First-principles data

tetragonal Y$_2$MgCu$_2$ (P4/mbm)
functional: DFT (PBE)
formation energy from the elements: -0.26 eV/atom

Y2PtSi2 (P63/mmc)
functional: r2SCAN meta-GGA
formation energy from the elements: -0.97 eV/atom

rhombohedral BeB$_2$O$_3$F$_2$ (R3)
functional: r2SCAN meta-GGA
formation energy from the elements: -2.82 eV/atom

orthorhombic La$_2$Cd$_3$Pb$_3$ (Pmmm)
functional: r2SCAN meta-GGA
formation energy from the elements: -0.49 eV/atom

tetragonal BaBiO$_2$I (P4/mmm)
functional: r2SCAN+rVV10
formation energy from the elements: -1.94 eV/atom

orthorhombic Sc$_2$Se$_2$S (Pmmm)
functional: HSE06 hybrid DFT
formation energy from the elements: -1.98 eV/atom

orthorhombic NaV$_2$O$_4$ (Pmc2$_1$)
functional: r2SCAN+U
formation energy from the elements: -2.44 eV/atom

orthorhombic Ti$_3$NiB$_2$ (Amm2)
functional: r2SCAN meta-GGA
formation energy from the elements: -0.68 eV/atom

hexagonal TiCr$_2$AlC$_2$ (P6$_3$/mmc)
functional: r2SCAN meta-GGA
formation energy from the elements: -0.43 eV/atom

orthorhombic Mn$_3$GaAs$_2$ (Cmcm)
functional: r2SCAN meta-GGA
formation energy from the elements: -0.31 eV/atom

RbP3O8 (C2)
functional: r2SCAN meta-GGA
formation energy from the elements: -2.25 eV/atom

CaZn3S4 (P-43m)
functional: r2SCANh
formation energy from the elements: -1.23 eV/atom

TiVI6 (Fdd2)
functional: r2SCAN+rVV10
formation energy from the elements: -0.85 eV/atom

monoclinic CsBeSbF$_6$ (P2$_1$)
functional: r2SCAN meta-GGA
formation energy from the elements: -2.98 eV/atom

orthorhombic TmAgSn$_2$Te$_4$ (Cmmm)
functional: r2SCAN meta-GGA
formation energy from the elements: -0.62 eV/atom

orthorhombic UNbB$_4$ (Pbam)
functional: r2SCAN meta-GGA
formation energy from the elements: -0.60 eV/atom